Within r2SCAN+rVV10//rev-vdW-DF2, the elementary step CCCCC* → CCC* + C2* on RhAl(110) with mixed Al/Rh termination (remark: not checked against measurements) is found to have a reaction energy at infinite separation of the adsorbed species of 0.21 eV.

The reaction Ta(NMe2)5 → Ta(NMe2)4* + NMe2* (Ta(NMe2)5 = pentakis(dimethylamido)tantalum) at a full inhibitor layer of acetic acid (bound by AcOH → C2H3O2* + ½ H2; 6.7 per nm²) on clean (111) facet of Cu (1.48 nm² periodic slab model) was studied in r2SCAN+rVV10 (remark: not checked against measurements; a product has no bond to the surface, and might desorb; a surface atom is drawn up, over an unknown barrier; the inhibitors move aside, over an unknown barrier), where its reaction energy from the separated reactants to the adsorbed products equals 2.08 eV.